DFT results

freestanding Hf$_{0.5}$Zr$_{0.5}$O$_{2}$ membrane with ($\bar{1}$11) faces and 5 cation layers, derived from the monoclinic P21/c polymorph, Hf and Zr in alternate planes, with 1 HCl taken up on each face per 44 Å² cell by r2SCAN+rVV10 (remark: not checked against measurements) => ⟨M–OH⟩ bond length for surface OH shared by 2 metal centers 2.17 angstrom, mean Bader charge of surface μ_2-OH -0.68 e
freestanding HfO$_{2}$ membrane with (001) faces and 2 cation layers, derived from the monoclinic P21/c polymorph, with 2 H2O taken up on each face per 26 Å² cell by r2SCAN+rVV10 (remark: not checked against measurements) => ⟨M–OH⟩ bond length for surface OH shared by 2 metal centers 2.18 angstrom, mean Bader charge of surface μ_2-OH -0.70 e, average metal–H$_{2}$O bond length of surface μ_1-H$_{2}$O 2.32 angstrom, avg. H$_{2}$O Bader charge (at the surface, bound to 1 cation) 0.02 e
free-standing (111) slab of polar orthorhombic (Pca21) ZrO$_{2}$ with 5 cation layers, polar axis c, at +1.5% biaxial strain, with 1 × (OH⁻ added on the positive face and H⁺ added on the negative face) per 47 Å² cell by r2SCAN+rVV10 (remark: not checked against measurements) => average cation–OH bond length for 2-fold coordinated OH on the positive polar surface 2.29 angstrom, mean q$_{Bader}$ of OH bound to 2 cations (P+ surface) -0.70 e